| compound | space group | functional | calculated E_g [eV] |
|---|---|---|---|
| Sc3B4O | P-6m2 | r2SCAN meta-GGA | 0.00 |